## Zr2InAl(100) in #119, 10.4 Å thick film
HSE12s results
remark: doubtful: it includes the strain energy of another functional's geometry
γ_surf: 1.75 J m⁻²

## Sr2Ca2In2N(110) in #141, 3.6 Å thick film
MACE-MPA-0 (machine-learned potential) results
γ_surf: 0.48 J m⁻²

## Au6Ag5Cu(001) in #71, 12.1 Å thick film
DFT (r2SCAN) results
γ_surf: 1.02 J m⁻²

## MgAu7Al2(110) in #139, 8.5 Å thick film
DFT-PBEsol results
γ_surf: 1.07 J m⁻²

## LaCoGe2(001) in #63, 12.6 Å thick film
DFT (LDA) results
remark: doubtful: it includes the strain energy of another functional's geometry
γ_surf: 1.43 J m⁻²

## Al2GeS in I-42d, (110) surface, 5.9 Å film
DFT (r2SCAN) results
γ_surf: 0.83 J m⁻²

## WMo(010) in #67, 6.7 Å thick film
EAM (force field) results
γ_surf: 2.36 J m⁻²

## MnFe2Ge in Fm-3m, (110) surface, 7.9 Å film
DFT (r2SCAN) results
remark: doubtful: it includes the strain energy of another functional's geometry
γ_surf: 1.72 J m⁻²

## RbLiO(100) in #62, 9.7 Å thick film
MACE-MPA-0 (machine-learned potential) results
γ_surf: 0.35 J m⁻²

## MgHfPt2Bi2(110) in #122, 6.8 Å thick film
hybrid DFT (HSE06) results
remark: doubtful: it includes the strain energy of another functional's geometry
γ_surf: 1.13 J m⁻²

## Ti2Ag(101) in #139, 11.3 Å thick film
DFT (r2SCAN) results
γ_surf: 2.04 J m⁻²

## CdZn2Se3 in P31m, (10-10) surface, 6.1 Å film
DFT-PBEsol results
γ_surf: 0.36 J m⁻²

## LaYAgZn(110) in #216, 15.5 Å thick film
DFT-PBEsol results
γ_surf: 0.96 J m⁻²

## FePtPdNi(11-20) in #160, 8.0 Å thick film
PET-OMat-S (machine-learned potential) results
γ_surf: 1.95 J m⁻²

## Ag2Cu2In in R-3m, (10-11) surface, 10.0 Å film
hybrid DFT (HSE06) results
remark: doubtful: it includes the strain energy of another functional's geometry
γ_surf: 0.48 J m⁻²

## RaI4(100) in #2, 5.8 Å thick film
DFT-PBEsol results
γ_surf: 0.13 J m⁻²